| Crystal | Space group | Theory | Result |
|---|---|---|---|
| orthorhombic lead tin chloride Pb2SnCl6 | Pnma | r2SCAN+rVV10 | pressure coefficient of the mean refractive index 42.88 10⁻³ per GPa; maximum stress-optic constant C 27.76 per TPa; maximum acousto-optic figure of merit M_2 for longitudinal waves 135.38 10⁻¹⁵ s³/kg; maximum Brillouin figure of merit n⁷p²/(ρv) 1350 10⁻⁹ m² s/kg |
| rhombohedral BaHNSr | R3m | r2SCAN+rVV10 | pressure coefficient of the mean refractive index 23.76 10⁻³ per GPa; maximum stress-optic constant C 41.79 per TPa; maximum acousto-optic figure of merit M_2 for longitudinal waves 40.2 10⁻¹⁵ s³/kg; maximum Brillouin figure of merit n⁷p²/(ρv) 2253 10⁻⁹ m² s/kg |
| RbHS | P21/m | r2SCAN+rVV10 | pressure coefficient of the mean refractive index 30.88 10⁻³ per GPa; maximum acousto-optic figure of merit M_2 for longitudinal waves 24.3 10⁻¹⁵ s³/kg; maximum Brillouin figure of merit n⁷p²/(ρv) 248 10⁻⁹ m² s/kg |
| Rb2HgS2 | Pbam | r2SCAN+rVV10 | pressure coefficient of the mean refractive index 34.69 10⁻³ per GPa; maximum stress-optic constant C 26.54 per TPa; maximum acousto-optic figure of merit M_2 for longitudinal waves 67.84 10⁻¹⁵ s³/kg; maximum Brillouin figure of merit n⁷p²/(ρv) 925 10⁻⁹ m² s/kg |
| monoclinic BrCl8Cs3Ge3 | Cm | r2SCAN+rVV10 | pressure coefficient of the mean refractive index 150.83 10⁻³ per GPa; maximum stress-optic constant C 97.72 per TPa; maximum acousto-optic figure of merit M_2 for longitudinal waves 799 10⁻¹⁵ s³/kg; maximum Brillouin figure of merit n⁷p²/(ρv) 7569.7 10⁻⁹ m² s/kg |
| Na3Mg(CO3)2Cl | Fd-3 | r2SCAN meta-GGA | pressure coefficient of the mean refractive index 4.11 10⁻³ per GPa; maximum stress-optic constant C 4.06 per TPa; maximum acousto-optic figure of merit M_2 for longitudinal waves 0.70 10⁻¹⁵ s³/kg; maximum Brillouin figure of merit n⁷p²/(ρv) 40.4 10⁻⁹ m² s/kg |
| delafossite AgO2Sc | - | r2SCAN+rVV10 | pressure coefficient of the mean refractive index 3.73 10⁻³ per GPa; maximum stress-optic constant C 11.04 per TPa; maximum acousto-optic figure of merit M_2 for longitudinal waves 2.62 10⁻¹⁵ s³/kg; maximum Brillouin figure of merit n⁷p²/(ρv) 191 10⁻⁹ m² s/kg |
| tetragonal sodium indium gallium telluride Na2InGaTe4 | I-4 | r2SCAN+rVV10 | pressure coefficient of the mean refractive index 38.74 10⁻³ per GPa; maximum acousto-optic figure of merit M_2 for longitudinal waves 73.34 10⁻¹⁵ s³/kg; maximum Brillouin figure of merit n⁷p²/(ρv) 755 10⁻⁹ m² s/kg |
| orthorhombic Cl2HK | Pnnm | r2SCAN+rVV10 | pressure coefficient of the mean refractive index 29.06 10⁻³ per GPa; maximum acousto-optic figure of merit M_2 for longitudinal waves 27.18 10⁻¹⁵ s³/kg; maximum Brillouin figure of merit n⁷p²/(ρv) 386.4 10⁻⁹ m² s/kg |
| tetragonal barium aluminum telluride BaAl2Te4 | P4/nbm | r2SCAN+rVV10 | pressure coefficient of the mean refractive index 47.79 10⁻³ per GPa; maximum stress-optic constant C 30.27 per TPa; maximum acousto-optic figure of merit M_2 for longitudinal waves 78 10⁻¹⁵ s³/kg; maximum Brillouin figure of merit n⁷p²/(ρv) 1611.5 10⁻⁹ m² s/kg |
| TlLuSe2 | R-3m | r2SCAN+rVV10 | pressure coefficient of the mean refractive index 25.17 10⁻³ per GPa; maximum stress-optic constant C 34.9 per TPa; maximum acousto-optic figure of merit M_2 for longitudinal waves 61.97 10⁻¹⁵ s³/kg |
| rock-salt CsH | Fm-3m | r2SCAN+rVV10 | pressure coefficient of the mean refractive index 46.01 10⁻³ per GPa; maximum stress-optic constant C 22.6 per TPa; maximum acousto-optic figure of merit M_2 for longitudinal waves 36.69 10⁻¹⁵ s³/kg; maximum Brillouin figure of merit n⁷p²/(ρv) 310.1 10⁻⁹ m² s/kg |
| sulvanite-type Cu3TaSe4 | P-43m | r2SCAN+rVV10 | pressure coefficient of the mean refractive index 36.52 10⁻³ per GPa; maximum stress-optic constant C 19.04 per TPa; maximum acousto-optic figure of merit M_2 for longitudinal waves 54.8 10⁻¹⁵ s³/kg; maximum Brillouin figure of merit n⁷p²/(ρv) 1562 10⁻⁹ m² s/kg |
| orthorhombic Br3GeK | Pna2_1 | r2SCAN+rVV10 | pressure coefficient of the mean refractive index 117.31 10⁻³ per GPa; maximum stress-optic constant C 100.43 per TPa; maximum acousto-optic figure of merit M_2 for longitudinal waves 386.28 10⁻¹⁵ s³/kg; maximum Brillouin figure of merit n⁷p²/(ρv) 4845 10⁻⁹ m² s/kg |
| cubic B4CMg2O16Sr6 | Fd-3 | r2SCAN meta-GGA | pressure coefficient of the mean refractive index 1.61 10⁻³ per GPa; maximum stress-optic constant C 2.71 per TPa; maximum acousto-optic figure of merit M_2 for longitudinal waves 0.28 10⁻¹⁵ s³/kg; maximum Brillouin figure of merit n⁷p²/(ρv) 20.4 10⁻⁹ m² s/kg |
| RbF2 | I4/mmm | r2SCAN meta-GGA | pressure coefficient of the mean refractive index 28.95 10⁻³ per GPa; maximum acousto-optic figure of merit M_2 for longitudinal waves 63.12 10⁻¹⁵ s³/kg; maximum Brillouin figure of merit n⁷p²/(ρv) 817.7 10⁻⁹ m² s/kg |
| monoclinic francium magnesium hydride Fr2MgH4 | C2/m | r2SCAN+rVV10 | pressure coefficient of the mean refractive index 46.76 10⁻³ per GPa; maximum stress-optic constant C 16.7 per TPa; maximum acousto-optic figure of merit M_2 for longitudinal waves 64.04 10⁻¹⁵ s³/kg; maximum Brillouin figure of merit n⁷p²/(ρv) 374.5 10⁻⁹ m² s/kg |
| monoclinic potassium sodium molybdenum oxide KNaMo2O7 | P2_1 | r2SCAN+rVV10 | pressure coefficient of the mean refractive index 18.35 10⁻³ per GPa; maximum stress-optic constant C 25.3 per TPa; maximum acousto-optic figure of merit M_2 for longitudinal waves 61.5 10⁻¹⁵ s³/kg; maximum Brillouin figure of merit n⁷p²/(ρv) 1195.5 10⁻⁹ m² s/kg |
| tetragonal Bi2ILuO4 | P4/mmm | r2SCAN+rVV10 | pressure coefficient of the mean refractive index 9.29 10⁻³ per GPa; maximum stress-optic constant C 16.76 per TPa; maximum acousto-optic figure of merit M_2 for longitudinal waves 21.14 10⁻¹⁵ s³/kg; maximum Brillouin figure of merit n⁷p²/(ρv) 534 10⁻⁹ m² s/kg |
| monoclinic sodium thallium oxide NaTlO | P2_1/m | r2SCAN+rVV10 | pressure coefficient of the mean refractive index 33.39 10⁻³ per GPa; maximum stress-optic constant C 87.3 per TPa; maximum acousto-optic figure of merit M_2 for longitudinal waves 80.04 10⁻¹⁵ s³/kg; maximum Brillouin figure of merit n⁷p²/(ρv) 738.9 10⁻⁹ m² s/kg |
| cubic AsK2S3Tl | P2_13 | r2SCAN+rVV10 | pressure coefficient of the mean refractive index 72.66 10⁻³ per GPa; maximum stress-optic constant C 40.46 per TPa; maximum acousto-optic figure of merit M_2 for longitudinal waves 141 10⁻¹⁵ s³/kg; maximum Brillouin figure of merit n⁷p²/(ρv) 1605.5 10⁻⁹ m² s/kg |
| KAuS5 | Ibam | r2SCAN+rVV10 | pressure coefficient of the mean refractive index 72.78 10⁻³ per GPa; maximum stress-optic constant C 59.31 per TPa; maximum acousto-optic figure of merit M_2 for longitudinal waves 181.6 10⁻¹⁵ s³/kg; maximum Brillouin figure of merit n⁷p²/(ρv) 2525.2 10⁻⁹ m² s/kg |
| orthorhombic O2Te | Fdd2 | r2SCAN+rVV10 | pressure coefficient of the mean refractive index 19.30 10⁻³ per GPa; maximum acousto-optic figure of merit M_2 for longitudinal waves 27.6 10⁻¹⁵ s³/kg; maximum Brillouin figure of merit n⁷p²/(ρv) 361 10⁻⁹ m² s/kg |
| BaMgSbF | P4/nmm | r2SCAN+rVV10 | pressure coefficient of the mean refractive index 5.91 10⁻³ per GPa; maximum stress-optic constant C 16.54 per TPa; maximum acousto-optic figure of merit M_2 for longitudinal waves 13.79 10⁻¹⁵ s³/kg; maximum Brillouin figure of merit n⁷p²/(ρv) 137 10⁻⁹ m² s/kg |